First-principles data

low-density amorphous structure of InGaZnO$_4$ at 5.24 grams per cubic centimetre, O atom (bonded to 2 In and 1 Ga; 2.94 Å from the defect) at interstitial H (charge -1; as a hydroxyl; nearest metals Zn at 2.7 Å, In at 2.7 Å, Ga at 3.0 Å, Ga at 3.1 Å and In at 3.2 Å) by r2SCAN (remark: not checked against measurements; a learned potential made the glass; metals trap two of the electrons, and in HSE06 such forms are almost never as stable as charge +1; includes a lasting rearrangement of the glass; without the cell's charged background, about 0.2 eV higher per unit of positive charge; with the core hole its sign may differ) -> initial-state ΔBE(O 1s) vs. the O mean in the defect-free film -0.34 eV, initial-state O 1s core-level binding energy shift relative to the same atom in the defect-free structure -0.16 eV